Calculations on the (100) surface of CdHgOSe (Pca21) (13.4 Å film) with r2SCAN meta-GGA yield a surface energy per unit area of 0.38 J m⁻². Calculations on the (100) surface of strontium gold phosphide SrAuP (Cmc2_1) (12.0-Å-thick slab) with HSE06 hybrid DFT yield an electron affinity (EA) of 3.46 eV. With DFT (PBEsol), we obtain for SrRuIrO6 (P312) a computed bandgap of 0.00 eV. With WC, we obtain for the (110) surface of chromium cobalt germanide CrCo2Ge (Fm-3m) (4.0-Å-thick slab) a magnetic moment per atom of 0.56 μB/atom. Calculations on InLaSe3 (P21/m) with DFT (PBEsol) yield a ΔEf of -1.19 eV/atom. With DFT (PBEsol), we obtain for the hafnium zirconium sulfide HfZr7S4 (Cm) a V/N of 19.6 Å³ per atom. With r2SCAN meta-GGA, we obtain for AuAg2Sn (I-4m2) a density of electronic states g(E) within roughly 0.4 eV on either side of the Fermi level of 0.242 states/eV per atom. With r2SCAN meta-GGA, we obtain for a neutral B vacancy (site 3 of 5) in AlB5P4As2 (P3m1) (36-atom cell) an avg. 1NN radial relaxation around the defect (+ outward, − inward) of 0.109 Å and a largest displacement of a host atom of 0.191 Å. Calculations on the hafnium niobium carbide Hf2Nb3C5 (C2/m) with DFT (PBEsol) yield a density of electronic states g(E) within roughly 0.4 eV on either side of the Fermi level of 0.296 states/eV per atom. With HSE06 hybrid DFT, we obtain for the (010) surface of La3NPBi (P2_1/m) (4.3-Å-thick slab) an IP of 3.24 eV. Calculations on Nb4B2SnSe (Amm2) with SevenNet-l3i5 (machine-learned potential) yield a V/N of 16.1 Å³ per atom. With DFT (PBEsol), we obtain for the (101) surface of intermetallic Hf4FeGa (P4/mcc) (8.3-Å-thick slab) a workfunction of 3.91 eV.